First-principles data

1. zinc-blende GaAs (space group F-43m), interstitial Cl, in the lowest form on its migration path: r2SCAN (remark: a rival form or path lies close; this method missed its lab check) lowest principal elastic dipole moment at charge +1 and EF = Ev (positive sign: defect expands the lattice) 6.7 eV, intermediate principal value of the elastic dipole tensor (positive = expansive) for charge state +1, Fermi level at the VBM 7.0 eV, highest elastic dipole principal value for the defect with charge +1, Fermi level at the top of the valence band (expansion positive) 23.3 eV
2. beta-Ga2O3, gallium-site technetium, most stable geometry for each charge state: r2SCAN (remark: the supercell may bias an open shell's anisotropy; not checked against measurements) lowest principal elastic dipole moment at charge +2 and EF = Ev (positive sign: defect expands the lattice) 1.7 eV, intermediate principal value of the elastic dipole tensor (positive = expansive) for charge state +2, Fermi level at the VBM 4.5 eV, highest elastic dipole principal value for the defect with charge +2, Fermi level at the top of the valence band (expansion positive) 6.5 eV
3. Ga1 In1 O4 Zn1 (space group P2/m, no. 10), lithium–fluorine complex (Li(Zn)–F(i)), ordered cations, ground-state configuration in each charge state: HSE06 (remark: the pair may not be bound; not checked against measurements) lowest principal elastic dipole moment at charge -2 and EF = Ev (positive sign: defect expands the lattice) -0.3 eV, intermediate principal value of the elastic dipole tensor (positive = expansive) for charge state -2, Fermi level at the VBM 10.3 eV, highest elastic dipole principal value for the defect with charge -2, Fermi level at the top of the valence band (expansion positive) 14.8 eV
4. cubic BN, carbon–oxygen complex (C(N)–O(N)), most stable geometry for each charge state: HSE06 (remark: not checked against measurements) lowest principal elastic dipole moment at charge +1 and EF = Ev (positive sign: defect expands the lattice) 3.0 eV, intermediate principal value of the elastic dipole tensor (positive = expansive) for charge state +1, Fermi level at the VBM 7.4 eV, highest elastic dipole principal value for the defect with charge +1, Fermi level at the top of the valence band (expansion positive) 8.5 eV
5. bixbyite In2O3 (space group Ia-3), Mg on In's site next to a vacancy of In, in the lowest form on its migration path: HSE06 (remark: the pair may not be bound; a rival form or path lies close; not checked against measurements) lowest principal elastic dipole moment at charge -4 and EF = Ev (positive sign: defect expands the lattice) 7.0 eV, intermediate principal value of the elastic dipole tensor (positive = expansive) for charge state -4, Fermi level at the VBM 7.9 eV, highest elastic dipole principal value for the defect with charge -4, Fermi level at the top of the valence band (expansion positive) 13.4 eV
6. beta-Si3N4 (space group P63/m, no. 176), silicon–vacancy complex (Si(N)–V(N)), most stable geometry for each charge state: r2SCAN (remark: not checked against measurements) lowest principal elastic dipole moment at charge 0 (positive sign: defect expands the lattice) -2.5 eV, intermediate eigenvalue of the elastic dipole tensor in charge state 0 (positive for lattice expansion) 22.2 eV, largest eigenvalue of the defect force-dipole tensor at charge 0 (positive when the defect expands the lattice) 37.5 eV
7. baddeleyite (ZrO2), aluminum–hydrogen complex (Al(Zr)–H(i)), most stable geometry for each charge state: r2SCAN (remark: not checked against measurements) lowest principal elastic dipole moment at charge -2 and EF = Ev (positive sign: defect expands the lattice) -12.3 eV, intermediate principal value of the elastic dipole tensor (positive = expansive) for charge state -2, Fermi level at the VBM -0.1 eV, highest elastic dipole principal value for the defect with charge -2, Fermi level at the top of the valence band (expansion positive) 5.6 eV
8. diamond cubic Si, iridium in an interstitial position, most stable geometry for each charge state: r2SCAN lowest principal elastic dipole moment at charge 0 (positive sign: defect expands the lattice) 4.6 eV, intermediate eigenvalue of the elastic dipole tensor in charge state 0 (positive for lattice expansion) 6.3 eV, largest eigenvalue of the defect force-dipole tensor at charge 0 (positive when the defect expands the lattice) 10.4 eV
9. wurtzite ZnO (space group P63mc), Cu on Zn's site next to interstitial Li, in its lowest form at each charge: DD-r²SCAN (remark: not checked against measurements) lowest principal elastic dipole moment at charge 0 (positive sign: defect expands the lattice) 6.2 eV, intermediate eigenvalue of the elastic dipole tensor in charge state 0 (positive for lattice expansion) 6.6 eV, largest eigenvalue of the defect force-dipole tensor at charge 0 (positive when the defect expands the lattice) 10.2 eV
10. alpha-quartz SiO2 (space group P3221, no. 154), vacancy–hydrogen complex (V(O)–H(i)), most stable geometry for each charge state: DD-r²SCAN (remark: not checked against measurements) lowest principal elastic dipole moment at charge +1 and EF = Ev (positive sign: defect expands the lattice) -5.2 eV, intermediate principal value of the elastic dipole tensor (positive = expansive) for charge state +1, Fermi level at the VBM -1.9 eV, highest elastic dipole principal value for the defect with charge +1, Fermi level at the top of the valence band (expansion positive) 2.5 eV
11. wurtzite GaN (space group P63mc, no. 186), gallium-site iron, most stable geometry for each charge state: DD-r²SCAN (remark: not checked against measurements) lowest principal elastic dipole moment at charge 0 (positive sign: defect expands the lattice) 1.1 eV, intermediate eigenvalue of the elastic dipole tensor in charge state 0 (positive for lattice expansion) 1.6 eV, largest eigenvalue of the defect force-dipole tensor at charge 0 (positive when the defect expands the lattice) 1.6 eV
12. theta-Al2O3 (space group C2/m), vacancy of Al next to a vacancy of O, in its lowest form at each charge: HSE06 (remark: the supercell may bias an open shell's anisotropy; not checked against measurements) lowest principal elastic dipole moment at charge +1 and EF = Ev (positive sign: defect expands the lattice) -5.3 eV, intermediate principal value of the elastic dipole tensor (positive = expansive) for charge state +1, Fermi level at the VBM -0.8 eV, highest elastic dipole principal value for the defect with charge +1, Fermi level at the top of the valence band (expansion positive) 3.2 eV
13. zinc-blende GaP (space group F-43m), Si on Ga's site next to a vacancy of P, in its lowest form at each charge: r2SCAN (remark: not checked against measurements) lowest principal elastic dipole moment at charge 0 (positive sign: defect expands the lattice) -18.0 eV, intermediate eigenvalue of the elastic dipole tensor in charge state 0 (positive for lattice expansion) -7.8 eV, largest eigenvalue of the defect force-dipole tensor at charge 0 (positive when the defect expands the lattice) 1.9 eV
14. 4H-SiC, carbon–hydrogen complex (C(i)–H(i)), most stable geometry for each charge state: HSE06 (remark: not checked against measurements) lowest principal elastic dipole moment at charge +1 and EF = Ev (positive sign: defect expands the lattice) 11.8 eV, intermediate principal value of the elastic dipole tensor (positive = expansive) for charge state +1, Fermi level at the VBM 15.3 eV, highest elastic dipole principal value for the defect with charge +1, Fermi level at the top of the valence band (expansion positive) 30.4 eV
15. cubic diamond (C), substitutional arsenic, most stable geometry for each charge state: DD-r²SCAN lowest principal elastic dipole moment at charge 0 (positive sign: defect expands the lattice) 25.9 eV, intermediate eigenvalue of the elastic dipole tensor in charge state 0 (positive for lattice expansion) 38.5 eV, largest eigenvalue of the defect force-dipole tensor at charge 0 (positive when the defect expands the lattice) 38.5 eV
16. α-Ti (space group P63/mmc, no. 194), indium-vacancy complex (In(Ti)–V(Ti)), minimum-energy geometry along the jump path: r2SCAN (remark: a rival form or path lies close; the same calculation in PBEsol missed its lab check) lowest principal value of the force dipole tensor (positive when it dilates the crystal) -2.8 eV, intermediate eigenvalue of the elastic dipole tensor (positive for lattice expansion) -1.1 eV, elastic dipole tensor, max. principal value (> 0 for expansion) -0.3 eV